{"compound": "FePdSb4", "space_group": "P21/c", "method": "PBEsol+DMFT", "largest lasting moment of a d shell in the paramagnet [μB]": 0.445, "largest instantaneous moment of a d shell [μB]": 1.734, "mass enhancement of the quasiparticles": 1.349}
{"compound": "Fe3Al", "space_group": "Fm-3m", "system": "Ge substituting for Al, 1 in 8", "method": "PBEsol+DMFT", "largest lasting moment of a d shell in the paramagnet [μB]": 2.307, "largest instantaneous moment of a d shell [μB]": 2.602}
{"compound": "Ta-Mo compound Ta2Mo", "space_group": "I4/mmm, #139", "system": "(110) surface, 4.5 Å film", "method": "PBEsol+DMFT", "largest lasting moment of a d shell in the paramagnet [μB]": 0.084, "largest instantaneous moment of a d shell [μB]": 1.739, "mass enhancement of the quasiparticles": 1.028}
{"compound": "rubidium niobium chloride Rb2NbCl6", "space_group": "Fm-3m, #225", "method": "PBEsol+DMFT", "largest lasting moment of a d shell in the paramagnet [μB]": 0.914, "largest instantaneous moment of a d shell [μB]": 1.593}
{"compound": "Co5Ge3", "space_group": "P63/mcm", "system": "Zn substituting for Ge, 1 in 12", "method": "PBEsol+DMFT", "largest lasting moment of a d shell in the paramagnet [μB]": 0.680, "largest instantaneous moment of a d shell [μB]": 1.528}
{"compound": "PbSe2", "space_group": "I4/mcm", "system": "Mn substituting for Pb, 1 in 8", "method": "PBEsol+DMFT", "largest lasting moment of a d shell in the paramagnet [μB]": 4.843, "largest instantaneous moment of a d shell [μB]": 4.860}
{"compound": "Co-Pt-Ni compound Co2PtNi2", "system": "slab model of the (001) surface, about 8 Å thick ({110} on the underlying tetragonal axes)", "method": "PBEsol+DMFT", "largest lasting moment of a d shell in the paramagnet [μB]": 1.852, "largest instantaneous moment of a d shell [μB]": 1.970}
{"compound": "VRh2Ga", "space_group": "I4/mmm", "system": "neutral Ga-on-V antisite, 32-atom cell", "method": "PBEsol+DMFT", "largest lasting moment of a d shell in the paramagnet [μB]": 0.711, "largest instantaneous moment of a d shell [μB]": 1.913}
{"compound": "MnCuGa", "space_group": "P-6m2", "method": "PBEsol+DMFT", "largest lasting moment of a d shell in the paramagnet [μB]": 3.082, "largest instantaneous moment of a d shell [μB]": 3.338}
{"compound": "Fe-Pd-Ag compound Fe2Pd8Ag", "space_group": "C2/m, #12", "method": "PBEsol+DMFT", "largest lasting moment of a d shell in the paramagnet [μB]": 3.013, "largest instantaneous moment of a d shell [μB]": 3.121}
{"compound": "NbRhCo4", "space_group": "F-43m", "system": "neutral H interstitial, 24-atom cell", "method": "PBEsol+DMFT", "largest lasting moment of a d shell in the paramagnet [μB]": 0.611, "largest instantaneous moment of a d shell [μB]": 1.742}
{"compound": "Cu2Sb-type MnAlGe", "space_group": "P4/nmm", "method": "PBEsol+DMFT", "largest lasting moment of a d shell in the paramagnet [μB]": 2.118, "largest instantaneous moment of a d shell [μB]": 2.689}
{"compound": "V-Mn-Ru-Co compound VMnRuCo", "space_group": "F-43m, #216", "method": "PBEsol+DMFT", "largest lasting moment of a d shell in the paramagnet [μB]": 3.515, "largest instantaneous moment of a d shell [μB]": 3.689}
{"compound": "L12 Pd3Sn", "system": "Si at the Sn position, 1 in 8", "method": "PBEsol+DMFT", "largest lasting moment of a d shell in the paramagnet [μB]": 0.003, "largest instantaneous moment of a d shell [μB]": 0.686}
{"compound": "vanadium cobalt nickel silicide V2CoNiSi2", "space_group": "R-3m, #166", "method": "PBEsol+DMFT", "largest lasting moment of a d shell in the paramagnet [μB]": 0.901, "largest instantaneous moment of a d shell [μB]": 2.102, "mass enhancement of the quasiparticles": 1.814}
{"compound": "lanthanum iron silicide LaFeSi3", "space_group": "I4mm, #107", "system": "(100) surface, 4.1 Å film", "method": "PBEsol+DMFT", "largest lasting moment of a d shell in the paramagnet [μB]": 1.953, "largest instantaneous moment of a d shell [μB]": 2.356, "mass enhancement of the quasiparticles": 3.539}